Simulation summary

We ran rev-vdW-DF2 on the reaction Al(CH3)2Cl* → Al(CH3)2* + Cl* on Co(0001) (remark: this method missed its lab check; it probably has a faster way to split; only an estimate, as no saddle converged; a reactant or product has no intact minimum; further bonds break past the saddle) and found that its transition-state energy referenced to the vapour-phase reactant is -0.15 eV.

When N on C's site next to N on C's site in 4H-SiC (P63mc) (in its lowest form at each charge) is calculated with HSE06 (remark: the pair may not be bound; its two charges lie on unlike sites or axes; a charge isn't stable at this strain; not checked against measurements), the thermodynamic transition level ε(+1/0) relative to the valence band maximum at a hydrostatic volumetric strain of +1.5% is 2.672 eV.

We ran binary-encounter-Bethe (BEB) theory on G0W0 levels//ωB97X-D3(BJ) on gaseous SiMe2(OEt) (name: ethoxodimethylsilicon) (remark: this method missed its lab check) and found that its peak electron-impact total ionization cross section (TICS) is 17.6 Å².

We ran PBEsol on r²SCAN geometries on interstitial Fe in TaN (P-6m2) (remark: not checked against measurements) and found that its solution energy of Fe relative to bulk Fe is 6.74 eV.

When the aqueous cleavage of the Ge-Si bond of Ge(SiH3)2(OH)-SiH3 (a cluster model of SiGe) by NH2O⁻ (3 further explicit waters, etchant at 1 mol/L, associative path) is calculated with ωB97M-V/SMD//B3LYP-D4 (remark: this method missed its lab check; ωB97M-V's barriers for Ge and SiGe are far above those from measured etch rates), the gas-phase electronic energy component of the Gibbs free energy of activation at 25 °C is -22.1 kJ/mol, the continuum solvation contribution to ΔG‡ at 25 °C is 59.5 kJ/mol, the ΔZPE term of the free-energy barrier ΔG‡ at 25 °C is -5.2 kJ/mol, the finite-temperature enthalpy correction to the Gibbs free energy barrier (without ZPVE) at 25 °C is 1.0 kJ/mol and the −TΔS‡ at 25 °C is 51.8 kJ/mol.

When an O atom (bonded to 2 In and 1 Ga; 3.98 Å from the defect) at an O vacancy holding one H (charge +1; as H on metal; the missing O was bonded to 4 In; nearest metals In at 2.1 Å, In at 2.2 Å, In at 2.3 Å, In at 2.8 Å and In at 3.8 Å) in amorphous In-Ga-Zn oxide (In:Ga:Zn = 4:1:1) is calculated with r2SCAN (remark: such values missed their lab check; a learned potential made the glass), the ¹⁷O quadrupole coupling C_Q (eQV_zz/h) is 5.35 MHz and the EFG tensor asymmetry is 0.36.

When the band of the Hf-N stretch of NH2 bonded to Hf (mixed with the rock of NH2 bonded to Hf and Si; one mode per cell) at the reacting site after the step N-HfCl3* + NH3 → N-HfCl2(NH2)* + HCl (earlier: HfCl4 binds at N-H and loses Cl as HCl) on β-Si$_{3}$N$_{4}$(0001) functionalized with NH$_{2}$ at 6.0/nm² and NH at 6.0/nm² (cell area 1.5 nm²) is calculated with r²SCAN+rVV10 (remark: the product may have lower forms), the average length of the stretching bonds is 2.108 Å and the longitudinal interatomic force constant (Cartesian IFC) of the bond is 11.5 eV/Å².

When an O atom (neighbours Ga at 1.92 Å (which has 6 O), In at 2.03 Å (4 O), In at 2.20 Å (6 O); 3.03 Å from the defect) at an O vacancy (charge 0; the missing O was bonded to 1 In and 2 Ga; nearest metals In at 1.3 Å, Ga at 1.6 Å, In at 3.5 Å, Ga at 3.5 Å and Ga at 3.5 Å) in amorphous In-Ga oxide (In:Ga = 1:1) (1 eV broadening, energy scale calibrated to ZnO's measured peak) is calculated with r²SCAN with half a core hole (remark: not checked against measurements; a learned potential made the glass; includes a lasting rearrangement of the glass), the O K-edge absorption cross section at the 1st of 2 peaks is 0.93 Mb and the σ$_{abs}$ at O K-edge peak 2 of 2 is 1.02 Mb.

We ran ωB97X-D3(BJ) on the formation of PtHCl2F(CO) from PtCl2(CO) and HF by gas-phase oxidative addition (remark: a species has a lower, rearranged form) and found that its q$_{Hirshfeld}$(Pt) in the product is 0.56 e.

When gaseous SiClI2 (name: chlorodiiodosilyl radical) is calculated with binary-encounter-Bethe (BEB) theory on G0W0 levels//ωB97X-D3(BJ) (remark: not checked against measurements), the σ$_{ion}$ (total, electron impact, 70 eV) is 17.4 Å², the σ$_{ion}$ (total, electron impact, 100 eV) is 15.9 Å², the σ$_{ion}$ (total, electron impact, 200 eV) is 11.6 Å², the σ$_{ion}$ (total, electron impact, 500 eV) is 6.34 Å² and the σ$_{ion}$ (total, electron impact, 1000 eV) is 3.73 Å².

We ran HSE06 on Si at the Al position complexed with Cl at the O position in α-alumina (R$\bar{3}$c) (charge -1, spin 1/2, about C1 symmetry, nucleus: O with 4 Al at 1.87 to 1.98 Å, 2.72 Å from the atom with the most spin) and found that its isotropic hyperfine parameter a for ¹⁷O is -23.4 MHz, its A$_{dip}$(¹⁷O) (A∥ = A$_{iso}$ + 2A_dip) is -2.97 MHz, its ¹⁷O quadrupole coupling constant is 2.59 MHz, its asymmetry parameter of the electric-field-gradient (EFG) tensor is 0.49, its Voronoi spin population of the atom is 0.021 electrons and its l = 0 projected spin population in the atom's PAW sphere is 0.003 electrons.

When a reconstructed alpha-cristobalite SiO$_{2}$(101) slab with NH$_{2}$, 0.6 HF per nm² adsorbed (1.63 nm² surface cell) is calculated with RPBE//r²SCAN+rVV10 (remark: the surface is metastable, as it has a lower form), the ΔE$_{vac}$ vs. the unmodified surface (referenced to the potential deep in the slab) is 0.18 eV.

When N on O's site next to N on O's site in HfO2 (Pca21) (charge +1, spin 1/2, on the O site with 3 Hf at a mean 2.10 Å and the O site with 3 Hf at a mean 2.10 Å, about C1 symmetry, nucleus: O with 4 Hf at 2.11 to 2.25 Å, 3.14 Å from the atom with the most spin) is calculated with HSE06 (remark: the electron may be partly the host's own), the ¹⁷O principal hyperfine coupling constant (smallest in magnitude) is -1.96 MHz, the ¹⁷O principal hyperfine coupling constant (middle by magnitude) is -2.57 MHz, the ¹⁷O HFC principal value A$_{ii}$ (greatest in magnitude) is -6.66 MHz and the core contribution to the ¹⁷O Fermi contact term is 0.71 MHz.

When the dissociation of adsorbed Co(CO)$_{3}$(NO) into adsorbed Co(CO)$_{3}$ and NO on Si-terminated CoSi$_{2}$(111) with 5.4 preadsorbed N atoms per nm² (surface cell area 1.12 nm²) is calculated with rev-vdW-DF2 (remark: this method missed its lab check on clean surfaces' barriers; the layer has a lower arrangement that the search missed; the barrier may be too high, as the path starts above the reactants' lowest state; the saddle has no imaginary mode on a rigid slab; the surface itself rearranges; the layer rearranges into a higher form than its reference, and a lower one may exist; may include a further rebuilding of the surface; the layer is metastable), the transition-state energy referenced to the vapour-phase reactant is -0.98 eV.

When an O atom (bonded to 2 In and 1 Ga; to 3 In and 1 Ga without the defect; 2.64 Å from the defect) at an O vacancy (charge 0; the missing O was bonded to 3 In and 1 Ga; nearest metals In at 1.7 Å, In at 2.3 Å, Ga at 2.5 Å, Ga at 2.8 Å and In at 2.8 Å) in amorphous In-Ga-Zn oxide (In:Ga:Zn = 2:3:1) is calculated with r2SCAN (remark: such values missed their lab check; a learned potential made the glass), the ¹⁷O quadrupole coupling C_Q (eQV_zz/h) is 4.00 MHz and the EFG tensor asymmetry is 0.17.

When the etch reaction MgCl2(s) + 2 H2O(g) → Mg(OH)2(g) + 2 HCl(g) of MgCl$_{2}$ in its bulk form (R-3m) is calculated with rev-vdW-DF2//r²SCAN+rVV10 (remark: only r2SCAN+rVV10 has a lab check's verdict), the overall energy of reaction per atom etched is 4.05 eV.

We ran spin-polarized r²SCAN+rVV10 on geometries relaxed without spin on a shorted capacitor of polar (Pca21) Hf0.5Zr0.5O2 (001) between Ti-ended TiN(111) electrodes (8 cation planes thick, ordered alloy, rock-salt TiN strained to fit the film, abrupt single-domain model, polarization counted from cubic fluorite, with W in place of the metal of the electrode's first plane at its top interface, polarized toward the top interface) (remark: the same calculation in HSE06 missed its lab check) and found that its n-type Schottky barrier with polarisation pointing away from the interface is 0.94 eV, its Schottky barrier for electrons Φ$_{Bn}$ (P toward the contact) is 1.60 eV, its E$_{F}$ − E$_{V}$ at the interface that the polarisation points away from is 3.67 eV and its Φ$_{p}$ (P pointing toward the interface) is 3.01 eV.

When the etch step (*Ge)2(*SiH)Ge(OH) + H2O(g) + H2O(g) → (*Ge)(*SiH)Ge(OH)2 + *GeH + H2O(g) (H2O breaking the Ge-Ge back bond, with a second H2O as the proton's relay) on H-terminated Si$_{0.5}$Ge$_{0.5}$(100)-(2×1) with one H per dimer atom (1.22 nm² surface cell) is calculated with rev-vdW-DF2//r²SCAN+rVV10 (remark: not checked against measurements; one random arrangement of the alloy), the simultaneous adsorption energy of both reactant molecules (below zero when bound) is -0.91 eV, the net energy change from isolated reactants to isolated products is 0.37 eV, the energy of reaction from infinitely separated reactants to surface-bound products prior to desorption is -0.09 eV and the energy required to desorb the volatile reaction product is 0.45 eV.

We ran transition-state theory on PBEsol with r²SCAN+rVV10's prefactor on a single silicon adatom on a bare InAs(110) surface (remark: the same calculation in r2SCAN+rVV10 missed its lab check on barriers; the adatom is metastable, as it's lower once it enters or rearranges the surface) and found that its adatom hop rate per path along the easy diffusion direction at 25 °C is 3.8 s⁻¹, its adatom hop rate per path along the easy diffusion direction at 100 °C is 1100 s⁻¹, its adatom hop rate per path along the easy diffusion direction at 250 °C is 670000 s⁻¹ and its adatom hop rate per path along the easy diffusion direction at 400 °C is 2.4e+07 s⁻¹.

We ran RPBE at r²SCAN's lattice on N at the O position complexed with N at the O position in alpha-quartz germanium dioxide (charge +1, C1 symmetry, local vibrational mode: the 3rd highest of 5, in a phonon gap) (remark: its lab check passed, but had no case like this) and found that its harmonic vibrational frequency is 734 1/cm.

We ran r²SCAN+rVV10 on an In atom (bonded to 3 Cl, and to 3 Rh of the surface) of intact adsorbed InCl3 on bare Rh(111) (coverage 1.01 per nm²) (remark: at best metastable, as a reacted form is lower) and found that its d(In–Cl) is 2.66 Å, its adsorbate–surface In–Rh bond length is 2.70 Å and its Δz above the uppermost heavy atom of the adsorbate-free surface is 2.1 Å.

When HCOOH(ads) → HCOO(ads) + H(ads) on Ru(0001) with 1.3 nm⁻² of preadsorbed 1,5-cyclooctadiene (1.59 nm² cell, cod: 1,5-cyclooctadiene) is calculated with optB88-vdW//rev-vdW-DF2 (remark: the same calculation in rev-vdW-DF2 missed its lab check on clean surfaces' barriers; the clean surface's cell may differ in width), the ΔE$_{a}$,app (covered − clean), with gas-phase reference states is -0.01 eV.

We ran r2SCAN on an O atom (bonded to 3 In; 3.24 Å from the defect) at two interstitial H from a split H2 (charge 0; as one H on metal and a hydroxyl; the metals nearest to either H are Zn at 1.6 Å, Zn at 1.7 Å, In at 2.6 Å, Zn at 2.6 Å and In at 2.6 Å) in amorphous indium zinc oxide with an atomic In:Zn ratio of 2:1 (remark: not checked against measurements; a learned potential made the glass; with the core hole its sign may differ) and found that its ΔE$_{B}$(O 1s, initial state) with respect to the pristine-film O average is -0.05 eV and its initial-state O 1s core-level binding energy shift relative to the same atom in the defect-free structure is 0.19 eV.

We ran HSE06 on W on Al's site in wurtzite AlN (P63mc) (charge +2, spin 1/2, about Cs symmetry, nucleus: Al with 4 N at 1.86 to 1.94 Å, 3.08 Å from the atom with the most spin) (remark: the isotropic part lacks core polarization) and found that its isotropic component of the aluminum-27 hyperfine interaction is 39.3 MHz and its axial part b of the aluminum-27 hyperfine interaction (A∥ = A$_{iso}$ + 2b) is 2.29 MHz.